the study of adsorption in HSE06 (starting from r2SCAN's structures) run on gamma-molybdenum monocarbide (10-10) finished: H adsorption energy (HSE06) = -1.61 eV, Cl adsorption energy (HSE06) = -2.38 eV, E_ads(H) − E_ads(Cl) (HSE06) = 0.77 eV
HSE06 run on 2H-LiNbSe2 [P63/mmc] finished: calculated energy band gap = 1.01 eV
r2SCAN run on Ti₆Rh₇Ga₁₆ (331) [Fm-3m] finished: E_surf = 1.48 J/m²
r2SCAN+rVV10 run on PtIn6Ge2O9 [Fm-3m] finished: modulus of rigidity (G) = 57 GPa, Young modulus = 152 GPa
HSE06, as a correction to r2SCAN+rVV10 run on YRhO3 [Pnma], (100) surface (remark: about 1.1 eV less on a face of like energy) finished: ionization energy (HSE06) = 5.67 eV, electron affinity χ of the lowest-energy surface calculated with HSE06 = 3.04 eV
HSE06+D3 run on Ag2MgSiS4 [Pc], neutral S vacancy, S-rich finished: defect formation energy = 2.86 eV
r2SCAN run on TiTa₄W₃ (112) [Pmmm] finished: E_surf = 2.81 J/m²
r2SCAN+rVV10 run on Cs₃La₃HgCd₂Se₉ [Cmcm] finished: magnetic moment per atom = 0.00 μB/atom
r2SCAN run on Zr₆ZnN [P-1] finished: mean atomic volume = 19.7 Å^3/atom
rev-vdW-DF2 run on Li₂BaZn [R3m] finished: magnetic moment per atom = 0.00 μB/atom
r2SCAN+rVV10 run on ScAl₃N₄ (100) [Amm2] finished: semilocal EA = 1.93 eV, ionization potential (semilocal DFT) = 5.28 eV
r2SCAN run on Ca₇Ge₆ [Pnma] (remark: the magnetic order is undecided) finished: site magnetic moment (max.) = 0.06 μB, saturation magnetisation μ_0M_s = 0.02 T, absolute spin polarisation at the Fermi level = 33 %